Calculated properties

PET-MAD-S 1.6 (machine-learned potential) run on TaSiGe2 in R-3m (remark: doubtful: it relaxed to a cell whose proportions differ from the given one's by over 8%) finished: lowest zone-center optical phonon frequency (negative if imaginary) = 110.2 cm⁻¹
r2SCAN run on WNbMo₂ in #225 finished: lowest zone-center optical phonon frequency (negative if imaginary) = 186.4 cm⁻¹, electronic mean free path at T = 300 K = 16.21 nm